DFT results

Crystal	Symmetry	Method	Result
Bi₃GeS₆	Cmc2₁, no. 36	r2SCAN+rVV10	3p orbital population per S atom (occupied states) 4.6; sulfur 3p band centre (filled states only, Fermi level at zero) -4.09 eV
AlPd₆Pt	P4/mmm, no. 123	DFT-r2SCAN	4d orbital population per Pd atom (occupied states) 9.3; palladium 4d band centre (filled states only, Fermi level at zero) -2.72 eV; 5d orbital population per Pt atom (occupied states) 9.0; platinum 5d band centre (filled states only, Fermi level at zero) -2.69 eV; 3p orbital population per Al atom (occupied states) 2.0; aluminum 3p band centre (filled states only, Fermi level at zero) -3.83 eV